[r2SCAN+U] BaSr7MnTi7O24 (R3m), at a temperature of 300 K: size of cubic forces relative to harmonic forces in per cent for classical thermal motion = 13, % of heat-carrying phonon scattering from 4ph processes = 18
[DFT (r2SCAN)] CdZnGe2As4 (I-4): pressure derivative of the highest mode frequency = 6.0 cm-1/GPa, Grüneisen constant of the highest-frequency vibration = 1.48, lowest mode Grüneisen constant from 50 cm-1 upwards = -1.5, bulk modulus = 65 GPa
[r2SCAN+rVV10] KPrSiS4 (P21), at a temperature of 600 K: phononic part of the thermal conductivity for heat flow along the crystallographic a axis = 0.61 W m-1 K-1, phonon thermal conductivity along b = 0.67 W m-1 K-1, c-axis lattice thermal conductivity = 0.43 W m-1 K-1
[r2SCAN + SOC] Cs2Li2TiO4 (P-1), electrons as charge carriers: absolute Seebeck coefficient S(T = 900 K) at doping level N = 1e+18 cm⁻³ = -605 μV/K, absolute Seebeck coefficient S(T = 900 K) at doping level N = 1e+19 cm⁻³ = -407 μV/K, absolute Seebeck coefficient S(T = 900 K) at doping level N = 1e+20 cm⁻³ = -218 μV/K, absolute Seebeck coefficient S(T = 900 K) at doping level N = 1e+21 cm⁻³ = -76 μV/K